Calculated properties

hybrid DFT (HSE06) predicts that CdZn2HgSe4 (I-4) has a hole mass (harmonic mean over directions) of 0.232 m_e and an energy of mixing from CdHg3Se4 and CdZn3Se4 in the I-42m structure of -1.070 meV/atom. DFT (r2SCAN) predicts that Ir2Bi2TeS (P2_1) has a hole mass (harmonic mean over directions) of 0.273 m_e and an energy of mixing from IrBiTe and IrBiS in the P213 structure of 58.65 meV/atom. r2SCAN+SOC predicts that Ag2HgGeS3Se (Cm) (remark: doubtful) has a hole mass (harmonic mean over directions) of 0.257 m_e. DFT (PBEsol) gives Na2Ta2SeS3 (P3m1) a hole mass (harmonic mean over directions) of 0.641 m_e, a shear modulus (Hill average) of 52.32 GPa, a Young's modulus (Hill average) of 129.4 GPa, an elastic constant C11 of 175.1 GPa and an elastic constant C12 of 47.99 GPa. DFT (r2SCAN) predicts that BaSiTe3 (P-1) (remark: doubtful) has a hole mass (harmonic mean over directions) of 1.047 m_e. DFT (r2SCAN) gives NaLi3C4N4 (Pm) (remark: doubtful: the cell isn't fully relaxed) a hole mass (harmonic mean over directions) of 5.480 m_e. r2SCAN+D3(BJ) predicts that ZrS2 (R-3m) has a hole mass (harmonic mean over directions) of 0.795 m_e. WC predicts that Cs2KAu3C6 (C2/m) has a hole mass (harmonic mean over directions) of 0.742 m_e. optB88-vdW predicts that CaO3 (Aea2) has a hole mass (harmonic mean over directions) of 2.038 m_e. DFT (r2SCAN) gives LiLuTe2 (P-3m1) a hole mass (harmonic mean over directions) of 0.315 m_e. DFT (r2SCAN) gives SrZnO2 (Pna2_1) (remark: doubtful) a hole mass (harmonic mean over directions) of 5.525 m_e. PBEsol+D3(BJ) predicts that LaLuO3 (C2/m) (remark: doubtful) has a hole mass (harmonic mean over directions) of 2.165 m_e.